Computed values

Crystal	Case	Method	Remark	Result
α-cristobalite SiO₂(101) with 4.9 ≡Si-OH per nm² (one OH per surface Si bearing it)	etch step (*O)SiF3 + HF(g) → *OH + SiF4(g) (HF breaking the last Si-O back bond, with a neighbouring group of the surface as the proton's relay; once the site has reacted with 2 HF), periodic surface cell, 1.63 nm² in area	transition-state theory on r²SCAN+rVV10	this method missed its lab check on barriers	log10 of the rate per vacant site in s⁻¹ for barrier crossing from the gas phase, 1 Torr and 250 °C -8.5; log10 of the rate per vacant site in s⁻¹ for barrier crossing from the gas phase, 1 Torr and 600 °C -4.9; log10 of the surface reaction rate constant in s⁻¹ at 25 °C, from the adsorbed state -16.7; log10 of the surface reaction rate constant in s⁻¹ at 250 °C, from the adsorbed state -5.1; log10 of the surface reaction rate constant in s⁻¹ at 600 °C, from the adsorbed state 1.0
otherwise H-covered Si(110)	reaction H2O(g) → OH* + H* (dissociative adsorption) at two bonded surface atoms (bare Si and bare Si), 1.25 nm² cell	transition-state theory on RPBE//r²SCAN+rVV10	r2SCAN+rVV10 missed its lab check on barriers	log₁₀ of the rate of crossing the barrier from the gas, per free site, in s⁻¹, at p = 1 Torr and T = 400 °C 1.4; log₁₀ of the rate of crossing the barrier from the gas, per free site, in s⁻¹, at p = 1 Torr and T = 600 °C 1.6; log₁₀ of the rate of crossing the barrier from the gas, per free site, in s⁻¹, at p = 1 Torr and T = 800 °C 1.8; log₁₀ of the rate of crossing the barrier from the gas, per free site, in s⁻¹, at p = 1 Torr and T = 1000 °C 1.9; log10 of the surface reaction rate constant in s⁻¹, starting from the adsorbed state, at 400 °C 9.8; log10 of the surface reaction rate constant in s⁻¹, starting from the adsorbed state, at 600 °C 10.5
H-covered Si(001)-2×1	reaction SnH4(g) + H* → SnH3* + H2(g) (exchange with a surface group; the two bonds swap partners) at a surface Ge atom next to Si, 2.36 nm² cell	transition-state theory on ωB97M-V//r²SCAN+rVV10 with a CCSD(T) cluster correction	not checked against measurements	log₁₀ of the rate of crossing the barrier from the gas, per free site, in s⁻¹, at p = 1 Torr and T = 400 °C -11.8; log₁₀ of the rate of crossing the barrier from the gas, per free site, in s⁻¹, at p = 1 Torr and T = 600 °C -8.3; log₁₀ of the rate of crossing the barrier from the gas, per free site, in s⁻¹, at p = 1 Torr and T = 800 °C -6.1; log₁₀ of the rate of crossing the barrier from the gas, per free site, in s⁻¹, at p = 1 Torr and T = 1000 °C -4.5; log10 of the surface reaction rate constant in s⁻¹, starting from the adsorbed state, at 400 °C -4.1; log10 of the surface reaction rate constant in s⁻¹, starting from the adsorbed state, at 600 °C -0.3